First-principles data

Within r2SCAN+SOC, a (001) slab of uranium tungsten carbide UWC$_2$ (Pnma) (16.5 Å film) is found to have a work function φ of 4.86 eV.
Within WC, a slab cut parallel to the (001) plane of Ti$_2$Co intermetallic (about 10 Å thick ({100} on the underlying cubic axes)) is found to have a work function φ of 4.24 eV.
A (100) slab of Ti$_2$In$_5$ intermetallic (P4/mbm) (14.9 Å film) was studied in DFT (PBEsol), where its work function φ equals 3.87 eV.
Within DFT-LDA, a neutral Se monovacancy (next to 2 Sn and 1 Ti) in a sheet of TiSnS$_3$Se (36-atom cell) (remark: doubtful) is found to have a work function φ of 5.71 eV.
A slab cut parallel to the (001) plane of scandium zirconium nitride Sc$_2$Zr$_2$N$_3$ (about 11 Å thick (on the ordered crystal's own axes), with Ti for the outermost Zr) was studied in DFT (PBEsol), where its work function φ equals 3.41 eV.
Within HISS, the (010) surface of NiAgIn2 (Imm2) (6.5 Å film) (remark: doubtful: the cell's symmetry or starting geometry may have kept it from a lower structure) is found to have a work function φ of 4.27 eV.
Within r2SCAN+rVV10+SOC, a (10-10) slab of Sc$_3$Pd$_2$In$_3$ intermetallic (P-62m) (19.2 Å film) is found to have a work function φ of 3.71 eV.
Within DFT (PBEsol), the (110) surface of MgHfZrZn (P4mm) (4.4 Å film) is found to have a work function φ of 3.71 eV.
A (10-10) slab of Ti$_3$Co$_2$Ga$_3$ intermetallic (P-62m) (22.8 Å film) was studied in r2SCAN+rVV10, where its work function φ equals 4.16 eV.
Within SG4, the (110) surface of MgInBi (F-43m) (9.9 Å film) is found to have a work function φ of 3.82 eV.
Within r2SCAN meta-GGA, a (110) slab of B27 TiSi (6.3 Å film) is found to have a work function φ of 4.01 eV.
A two-dimensional (2D) nanosheet of manganese cobalt sulfide MnCoS$_2$ (P-4m2) (2 layers) was studied in r2SCAN+D3(BJ), where its work function φ equals 4.99 eV.